| compound | symmetry | method | calculated minimum direct band gap [eV] |
|---|---|---|---|
| SrZn2As2 | P-3m1 | WC | 0.260 |